A free-standing 0.23 nm thick (110) film of MoSi2 (space group I4/mmm) (1 atomic layer, 300 K, current along [1-1-1]) was studied in PBEsol on rescaled r2SCAN geometries (remark: not checked against measurements), where its width-normalised ballistic conductance for a chemical potential shift of -0.2 eV equals 4.41 G₀/nm, its width-normalised ballistic conductance for a chemical potential shift of -0.1 eV equals 4.79 G₀/nm, its width-normalised ballistic conductance for a chemical potential shift of +0.1 eV equals 5.52 G₀/nm and its width-normalised ballistic conductance for a chemical potential shift of +0.2 eV equals 5.49 G₀/nm.
Within RPBE on rescaled r2SCAN geometries, a freestanding (111) thin film (t = 1.77 nm) of RuSi (space group Pm$\bar{3}$m) (conduction along [10$\bar{1}$] at 300 K, 21 layers of atoms, each face ending in silicon) (remark: not checked against measurements) is found to have a ballistic conductance per unit width G/W of 10.1 G₀/nm, a ballistic conductance per unit cross-sectional area of 0.439 ×10¹⁵ S/m², a ballistic conductance per unit area normalised by its bulk value of 0.997 and a (σ/τ)/(σ/τ)_bulk at equal constant τ of 0.776.
Within r²SCAN, a freestanding (0001) thin film (t = 1.71 nm) of Ru (space group P6$_{3}$/mmc) (8 atomic planes, ordered array of 7.9 H adatoms per nm² on the upper surface, at 300 K, current flow in the [11$\bar{2}$0] direction) (remark: not checked against measurements) is found to have a width-normalised ballistic conductance for a chemical potential shift of -0.2 eV of 29.4 G₀/nm, a width-normalised ballistic conductance for a chemical potential shift of -0.1 eV of 29.7 G₀/nm, a width-normalised ballistic conductance for a chemical potential shift of +0.1 eV of 30.6 G₀/nm and a width-normalised ballistic conductance for a chemical potential shift of +0.2 eV of 33.1 G₀/nm.
Within r²SCAN, a free-standing 1.05 nm thick (110) film of RuAl (space group Pm-3m) (5 atomic layers, with 7.9 N atoms/nm² adsorbed in an ordered layer on the top face, 300 K, current along [1-10]) (remark: not checked against measurements; magnetic here, unlike the bulk, perhaps spuriously; functionals differ widely on its moments) is found to have a width-normalised ballistic conductance for a chemical potential shift of -0.2 eV of 9.49 G₀/nm, a width-normalised ballistic conductance for a chemical potential shift of -0.1 eV of 8.82 G₀/nm, a width-normalised ballistic conductance for a chemical potential shift of +0.1 eV of 6.02 G₀/nm and a width-normalised ballistic conductance for a chemical potential shift of +0.2 eV of 5.05 G₀/nm.
A freestanding (110) thin film (t = 1.78 nm) of Mo (space group Im$\bar{3}$m) (8 atomic planes, ordered array of 7.1 F adatoms per nm² on the upper surface, at 300 K, current flow in the [001] direction) was studied in RPBE on rescaled r2SCAN geometries (remark: not checked against measurements), where its width-normalised ballistic conductance for a chemical potential shift of -0.2 eV equals 23.7 G₀/nm, its width-normalised ballistic conductance for a chemical potential shift of -0.1 eV equals 24.3 G₀/nm, its width-normalised ballistic conductance for a chemical potential shift of +0.1 eV equals 23.8 G₀/nm and its width-normalised ballistic conductance for a chemical potential shift of +0.2 eV equals 25.0 G₀/nm.
A freestanding (110) thin film (t = 0.75 nm) of TiN (space group Fm$\bar{3}$m) (5 ML, T = 300 K, I ∥ [1$\bar{1}$0]) was studied in RPBE on rescaled r2SCAN geometries (remark: not checked against measurements), where its width-normalised ballistic conductance for a chemical potential shift of -0.2 eV equals 7.94 G₀/nm, its width-normalised ballistic conductance for a chemical potential shift of -0.1 eV equals 8.07 G₀/nm, its width-normalised ballistic conductance for a chemical potential shift of +0.1 eV equals 9.38 G₀/nm and its width-normalised ballistic conductance for a chemical potential shift of +0.2 eV equals 8.87 G₀/nm.
Within PBEsol + non-self-consistent spin-orbit coupling on rescaled r2SCAN geometries, a free-standing 0.62 nm thick (100) film of Au (space group Fm-3m) (3 atomic layers, 300 K, current along [011]) (remark: not checked against measurements) is found to have a width-normalised ballistic conductance for a chemical potential shift of -0.2 eV of 7.50 G₀/nm, a width-normalised ballistic conductance for a chemical potential shift of -0.1 eV of 7.68 G₀/nm, a width-normalised ballistic conductance for a chemical potential shift of +0.1 eV of 7.93 G₀/nm and a width-normalised ballistic conductance for a chemical potential shift of +0.2 eV of 7.86 G₀/nm.
A freestanding (0001) thin film (t = 1.11 nm) of MoP (space group P$\bar{6}$m2) (conduction along [1$\bar{1}$00] at 300 K, 7 layers of atoms, each face ending in phosphorus) was studied in RPBE on rescaled r2SCAN geometries (remark: not checked against measurements; very sensitive to the Fermi level), where its ballistic conductance per unit width G/W equals 4.31 G₀/nm, its ballistic conductance per unit cross-sectional area equals 0.298 ×10¹⁵ S/m², its ballistic conductance per unit area normalised by its bulk value equals 0.500 and its (σ/τ)/(σ/τ)_bulk at equal constant τ equals 0.279.
A freestanding (110) thin film (t = 0.42 nm) of Pt (space group Fm$\bar{3}$m) (3 ML, T = 300 K, I ∥ [1$\bar{1}$0]) was studied in RPBE on rescaled PBEsol geometries (remark: not checked against measurements), where its width-normalised ballistic conductance for a chemical potential shift of -0.2 eV equals 9.49 G₀/nm, its width-normalised ballistic conductance for a chemical potential shift of -0.1 eV equals 9.86 G₀/nm, its width-normalised ballistic conductance for a chemical potential shift of +0.1 eV equals 8.95 G₀/nm and its width-normalised ballistic conductance for a chemical potential shift of +0.2 eV equals 8.85 G₀/nm.
Within PBEsol on rescaled r2SCAN geometries, a free-standing 1.24 nm thick (111) film of NiSi2 (space group Fm-3m) (12 atomic layers, both faces Si-terminated and cut 0.78 Å above the next Ni layer, with 8 Cl atoms/nm² adsorbed in an ordered layer on the top face, 300 K, current along [1-21]) (remark: not checked against measurements) is found to have a width-normalised ballistic conductance for a chemical potential shift of -0.2 eV of 8.20 G₀/nm, a width-normalised ballistic conductance for a chemical potential shift of -0.1 eV of 7.88 G₀/nm, a width-normalised ballistic conductance for a chemical potential shift of +0.1 eV of 8.24 G₀/nm and a width-normalised ballistic conductance for a chemical potential shift of +0.2 eV of 8.91 G₀/nm.
A free-standing 3.1 nm thick (111) film of Cu (space group Fm-3m) (15 atomic layers, with 9 H atoms/nm² adsorbed in an ordered layer on the top face, 300 K, current along [10-1]) was studied in RPBE on rescaled r2SCAN geometries (remark: not checked against measurements), where its width-normalised ballistic conductance for a chemical potential shift of -0.2 eV equals 32.3 G₀/nm, its width-normalised ballistic conductance for a chemical potential shift of -0.1 eV equals 32.6 G₀/nm, its width-normalised ballistic conductance for a chemical potential shift of +0.1 eV equals 31.6 G₀/nm and its width-normalised ballistic conductance for a chemical potential shift of +0.2 eV equals 32.3 G₀/nm.
A free-standing 0.59 nm thick (001) film of NbAs (space group I41md) (4 atomic layers, unlike faces with the top one Nb-terminated, 300 K, current along the more conductive in-plane <100> axis) was studied in RPBE on rescaled r2SCAN geometries (remark: not checked against measurements), where its width-normalised ballistic conductance for a chemical potential shift of -0.2 eV equals 5.01 G₀/nm, its width-normalised ballistic conductance for a chemical potential shift of -0.1 eV equals 3.93 G₀/nm, its width-normalised ballistic conductance for a chemical potential shift of +0.1 eV equals 3.53 G₀/nm and its width-normalised ballistic conductance for a chemical potential shift of +0.2 eV equals 3.84 G₀/nm.
A freestanding (100) thin film (t = 1.31 nm) of CoSi (space group P2$_{1}$3) (at 300 K, transport along the less conducting in-plane <100> axis, 24 atomic layers thick, two Co/Si surfaces each cut 0.87 Å above the adjacent Co/Si layer) was studied in RPBE on rescaled r2SCAN geometries (remark: not checked against measurements; functionals differ widely on its moments), where its ballistic conductance per unit width G/W equals 3.81 G₀/nm, its ballistic conductance per unit cross-sectional area equals 0.221 ×10¹⁵ S/m², its ballistic conductance per unit area normalised by its bulk value equals 2.93, its (σ/τ)/(σ/τ)_bulk at equal constant τ equals 2.52 and its proportion of the ballistic conductance G$_{bal}$ in the spin channel with the higher transmission equals 50 %.
A freestanding (0001) thin film (t = 0.43 nm) of TaN (space group P$\bar{6}$m2) (conduction along [11$\bar{2}$0] at 300 K, 3 layers of atoms, each face ending in tantalum) was studied in PBEsol + non-self-consistent spin-orbit coupling on rescaled r2SCAN geometries (remark: not checked against measurements; functionals differ widely on its moments), where its width-normalised ballistic conductance for a chemical potential shift of -0.2 eV equals 10.4 G₀/nm, its width-normalised ballistic conductance for a chemical potential shift of -0.1 eV equals 9.73 G₀/nm, its width-normalised ballistic conductance for a chemical potential shift of +0.1 eV equals 6.58 G₀/nm and its width-normalised ballistic conductance for a chemical potential shift of +0.2 eV equals 3.84 G₀/nm.
Within r²SCAN, a freestanding (001) thin film (t = 0.64 nm) of TiSi$_{2}$ (space group Fddd) (axes chosen so that a < b < c, 3-atomic-layer slab, ordered nitrogen overlayer on the upper surface, coverage 5.1 atoms nm⁻², 300 K, current in the [1$\bar{1}$0] direction) (remark: not checked against measurements) is found to have a ballistic conductance per unit width G/W of 2.27 G₀/nm, a ballistic conductance per unit cross-sectional area of 0.275 ×10¹⁵ S/m², a ballistic conductance per unit area normalised by its bulk value of 0.442, a (σ/τ)/(σ/τ)_bulk at equal constant τ of 0.208 and a ballistic conductance relative to the clean film along the same crystal direction of 0.554.
A freestanding (111) thin film (t = 0.23 nm) of Al (space group Fm$\bar{3}$m) (1 atom thick, at 300 K, current in the [10$\bar{1}$] direction) was studied in PBEsol on rescaled r2SCAN geometries (remark: not checked against measurements), where its ballistic conductance per unit width G/W equals 6.44 G₀/nm, its ballistic conductance per unit cross-sectional area equals 2.15 ×10¹⁵ S/m², its ballistic conductance per unit area normalised by its bulk value equals 1.48 and its (σ/τ)/(σ/τ)_bulk at equal constant τ equals 1.33.
Within PBEsol + non-self-consistent spin-orbit coupling on rescaled r2SCAN geometries, a free-standing 0.66 nm thick (100) film of TaP (space group I41md) (4 atomic layers, 300 K, current along [010]) (remark: not checked against measurements) is found to have a width-normalised ballistic conductance for a chemical potential shift of -0.2 eV of 3.43 G₀/nm, a width-normalised ballistic conductance for a chemical potential shift of -0.1 eV of 3.04 G₀/nm, a width-normalised ballistic conductance for a chemical potential shift of +0.1 eV of 2.80 G₀/nm and a width-normalised ballistic conductance for a chemical potential shift of +0.2 eV of 3.14 G₀/nm.
A free-standing 1.1 nm thick (11-20) film of Os (space group P63/mmc) (8 atomic layers, 300 K, current along [0001]) was studied in RPBE on rescaled r2SCAN geometries (remark: not checked against measurements; the relaxation wasn't fully converged; functionals differ widely on its moments), where its width-normalised ballistic conductance for a chemical potential shift of -0.2 eV equals 13.7 G₀/nm, its width-normalised ballistic conductance for a chemical potential shift of -0.1 eV equals 15.2 G₀/nm, its width-normalised ballistic conductance for a chemical potential shift of +0.1 eV equals 14.6 G₀/nm and its width-normalised ballistic conductance for a chemical potential shift of +0.2 eV equals 13.2 G₀/nm.
A freestanding (112) thin film (t = 1.12 nm) of TaAs (space group I4$_{1}$md) (10 atomic layers thick, inequivalent surfaces, Ta termination on top, current in the [11$\bar{1}$] direction at 300 K) was studied in PBEsol on rescaled r2SCAN geometries (remark: not checked against measurements; functionals differ widely on its moments), where its width-normalised ballistic conductance for a chemical potential shift of -0.2 eV equals 3.10 G₀/nm, its width-normalised ballistic conductance for a chemical potential shift of -0.1 eV equals 4.07 G₀/nm, its width-normalised ballistic conductance for a chemical potential shift of +0.1 eV equals 3.51 G₀/nm and its width-normalised ballistic conductance for a chemical potential shift of +0.2 eV equals 2.43 G₀/nm.
Within PBEsol + non-self-consistent spin-orbit coupling on rescaled r2SCAN geometries, a freestanding (110) thin film (t = 0.67 nm) of W (space group Im$\bar{3}$m) (3 atomic planes, ordered array of 7 H adatoms per nm² on the upper surface, at 300 K, current flow in the [001] direction) (remark: not checked against measurements) is found to have a ballistic conductance per unit width G/W of 8.23 G₀/nm, a ballistic conductance per unit cross-sectional area of 0.953 ×10¹⁵ S/m², a ballistic conductance per unit area normalised by its bulk value of 1.07, a (σ/τ)/(σ/τ)_bulk at equal constant τ of 0.771 and a ballistic conductance relative to the clean film along the same crystal direction of 0.726.
A freestanding (010) thin film (t = 0.91 nm) of TiSi (space group Pnma) (5 ML, T = 300 K, I ∥ [100]) was studied in PBEsol on rescaled r2SCAN geometries (remark: not checked against measurements; very sensitive to the Fermi level), where its ballistic conductance per unit width G/W equals 1.70 G₀/nm, its ballistic conductance per unit cross-sectional area equals 0.146 ×10¹⁵ S/m², its ballistic conductance per unit area normalised by its bulk value equals 0.576 and its (σ/τ)/(σ/τ)_bulk at equal constant τ equals 0.273.
A freestanding (100) thin film (t = 0.67 nm) of NbP (space group I4$_{1}$md) (4 ML, T = 300 K, I ∥ [001]) was studied in PBEsol on rescaled r2SCAN geometries (remark: not checked against measurements), where its width-normalised ballistic conductance for a chemical potential shift of -0.2 eV equals 1.46 G₀/nm, its width-normalised ballistic conductance for a chemical potential shift of -0.1 eV equals 1.69 G₀/nm, its width-normalised ballistic conductance for a chemical potential shift of +0.1 eV equals 3.06 G₀/nm and its width-normalised ballistic conductance for a chemical potential shift of +0.2 eV equals 2.82 G₀/nm.
Within PBEsol on rescaled r2SCAN geometries, a free-standing 0.74 nm thick (111) film of NiAl (space group Pm-3m) (9 atomic layers, both faces Al-terminated, with 7.1 F atoms/nm² adsorbed in an ordered layer on the top face, 300 K, current along [1-21]) (remark: not checked against measurements) is found to have a width-normalised ballistic conductance for a chemical potential shift of -0.2 eV of 7.64 G₀/nm, a width-normalised ballistic conductance for a chemical potential shift of -0.1 eV of 8.27 G₀/nm, a width-normalised ballistic conductance for a chemical potential shift of +0.1 eV of 10.1 G₀/nm and a width-normalised ballistic conductance for a chemical potential shift of +0.2 eV of 10.5 G₀/nm.
A freestanding (110) thin film (t = 0.47 nm) of Nb (space group Im$\bar{3}$m) (2 ML, T = 300 K, I ∥ [001]) was studied in PBEsol + non-self-consistent spin-orbit coupling on rescaled r2SCAN geometries (remark: not checked against measurements), where its width-normalised ballistic conductance for a chemical potential shift of -0.2 eV equals 12.4 G₀/nm, its width-normalised ballistic conductance for a chemical potential shift of -0.1 eV equals 13.0 G₀/nm, its width-normalised ballistic conductance for a chemical potential shift of +0.1 eV equals 11.6 G₀/nm and its width-normalised ballistic conductance for a chemical potential shift of +0.2 eV equals 11.0 G₀/nm.